gaseous SiOClBr⁺, doublet, cation of: bromochlorooxosilicon
functional: ωB97X-D3(BJ)
zero-point energy: 0.171 eV

gaseous InH2(PH3)⁺, singlet, cation of: dihydrido(phosphine)indium
functional: ωB97X-D3(BJ)
zero-point energy: 1.077 eV
highest harmonic frequency: 2554 cm^-1

gaseous HfCl3(Me-amd)⁺, doublet, cation of: trichloro(N,N'-dimethylacetamidinato)hafnium
functional: ωB97X-D3(BJ)
zero-point energy: 3.654 eV

gaseous Ni(CO)3(thf)⁻, doublet, in loosely held pieces, anion of: tricarbonyl(tetrahydrofuran)nickel
functional: ωB97X-D3(BJ)
zero-point energy: 3.852 eV

gaseous AuMe(CNMe)⁺, doublet, cation of: methyl(methyl isocyanide)gold
functional: ωB97X-D3(BJ)
zero-point energy: 2.212 eV

gaseous MoO2(NMe2)⁻, singlet, anion of: (dimethylamido)dioxomolybdenum
functional: ωB97X-D3(BJ)
zero-point energy: 2.380 eV

gaseous ReO2F3, name: trifluorodioxorhenium
functional: ωB97X-D3(BJ)
zero-point energy: 0.390 eV
smallest harmonic wavenumber: 95 cm^-1
highest harmonic frequency: 1128 cm^-1

gaseous RuF3(NH2)⁺, doublet, cation of: amidotrifluororuthenium
functional: ωB97X-D3(BJ)
zero-point energy: 0.932 eV
smallest harmonic wavenumber: 159 cm^-1
highest harmonic frequency: 3562 cm^-1